Simulation summary

Task: estimate the BLYP result for the (0 1 0) surface of monoclinic Cd4HgS3Te2 (Cm, monoclinic) (film thickness 8.6 Å).
Answer: E_vac − E_CBM 3.60 eV

Task: estimate the r2SCAN result for a Mg-on-Zn substitution (Mg_Zn) (next to 12 Zn) in cubic PdZn7 (Fm-3m, cubic) (1 out of 28).
Answer: lattice parameter a 7.665 Å, doped-site bond distance d_avg, averaged over the 12 nearest neighbours 2.765 Å and ΔV_atom/V_atom 1.095 %

Task: estimate the HSE06 result for triclinic Al4B2N2As3P (P1, triclinic).
Answer: cell volume per atom 14.8 A^3/atom

Task: estimate the HISS result for the (11-20) surface of BaOsF6 (R-3) (11.2 Å film).
Answer: E_vac − E_CBM 4.56 eV

Q: What does SCAN+rVV10 give for the (0 0 1) surface of orthorhombic NaHF2 (Pnnm, orthorhombic) (film thickness 6.9 Å) (remark: doubtful: it includes the strain energy of another functional's geometry)?
A: The surface energy is 0.40 J/m^2.

Task: estimate the SG4 result for a Ca-on-Mg substitution (Ca_Mg) (site 3 of 3) in orthorhombic Mg5Y3 (Cmmm, orthorhombic) (1 out of 20).
Answer: density of states within about 0.4 eV of the Fermi energy 0.868 states/eV per atom

Q: What does r2SCAN give for orthorhombic MnCo5 (Amm2, orthorhombic)?
A: The density of states within about 0.4 eV of the Fermi energy is 1.023 states/eV per atom, the degree of spin polarisation around EF is -56.32 % and the maximum atom-resolved spin moment is 3.090 μB.

Q: What does DD-RSH-CAM give for a Ni-on-Rh substitution (Ni_Rh) in rhombohedral InRhF6 (R-3, rhombohedral) (1 out of 4) (remark: doubtful)?
A: The calculated widest band gap in the vicinity of the Fermi level is 4.571 eV and the net μ_spin per cell is 3 μB.

Q: What does TM give for a neutral Ta vacancy defect (v_Ta) in tetragonal Sr2TaNbO6 (P4/mmm, tetragonal) (40-site supercell, all Δμ = 0 relative to the elemental phases) (remark: doubtful: it includes the strain energy of another functional's geometry)?
A: The ΔEf is 1.46 eV.

Q: What does PBEsol give for the (1 0 0) surface of orthorhombic Ti3Co (Imm2, orthorhombic) (film thickness 7.1 Å)?
A: The mean nearest-neighbour distance is 2.363 Å, the extent of the slab's atomic coordinates along the surface normal is 5.643 Å and the minimum interatomic distance is 2.266 Å.

Task: estimate the HSE06 result for rhombohedral La6Rh2CoPt (R3, rhombohedral).
Answer: density of states within about 0.4 eV of the Fermi energy 0.579 states/eV per atom

Task: estimate the r2SCAN result for tetragonal Co4Cu3NiP4 (I-42m, tetragonal).
Answer: ΔHf -0.18 eV/atom

Q: What does PBEsol give for Hf substituting for Ta in TaMn2Ge (P4/mmm) (1 in 8)?
A: The energy of substitution is 0.07 eV.

Task: estimate the PBEsol result for the (11-20) surface of Cd2HgS3 (P3m1) (6.2 Å film).
Answer: surface energy 0.39 J/m^2

Q: What does MS1 give for the (11-20) surface of rhombohedral PbSnSSe (R3m, rhombohedral) (film thickness 4.2 Å) (remark: doubtful: the cells may differ in a second way, such as a distortion that only some of them made, so their differences needn't come from the stated change)?
A: The calculated direct band gap is 1.521 eV.

Q: What does r2SCAN give for the (110) surface of Cs2NaTiBr6 (Fm-3m) (15.4 Å film) (remark: doubtful: the reference from which the result counts may be unsound)?
A: The surface energy is 0.11 J/m^2.

Task: estimate the BEEF-vdW result for the (0 0 1) surface of orthorhombic CoPd2Ni5 (Immm, orthorhombic) (film thickness 15.0 Å).
Answer: vacuum work function 4.88 eV

Q: What does HSE12s give for the (1 1 0) surface of tetragonal TaMoN (P4/nmm, tetragonal) (film thickness 10.8 Å)?
A: The density of states within about 0.2 eV of the Fermi energy is 0.295 states/eV per atom.

Q: What does LDA give for Sn substituting for Al in CuAlSTe (I212121) (1 in 8) (remark: doubtful: it includes the strain energy of another functional's geometry)?
A: The energy of substitution is 1.86 eV.

Q: What does HISS give for the (11-20) surface of trigonal TlCrVI6 (P312, trigonal) (film thickness 10.6 Å)?
A: The E_vac − E_CBM is 5.05 eV.

Task: estimate the r2SCAN+rVV10 result for a neutral Ti vacancy defect (v_Ti) (site 2 of 2) in orthorhombic Ti3Ir2NiInAl2 (Amm2, orthorhombic) (27 atoms per supercell).
Answer: density of states within about 0.4 eV of the Fermi energy 0.541 states/eV per atom

Q: What does HISS give for Ge2STe (Pmc21)?
A: The calculated energy band gap is 1.16 eV.

Q: What does r2SCAN give for the (100) surface of Ru2Co3 (C2/m) (7.2 Å film)?
A: The surface energy is 2.67 J/m^2.

Q: What does optB86b-vdW give for a neutral Al-on-Ni antisite (next to 6 Al and 4 Ni) in CaNi5Al7 (Imm2) (26-atom cell)?
A: The density of states within about 0.4 eV of the Fermi energy is 0.405 states/eV per atom.